MnPO4·H2O (C2/c)
functional: r2SCAN+U
average on-site plus induced spin moment μs per Mn: 4 Bohr magnetons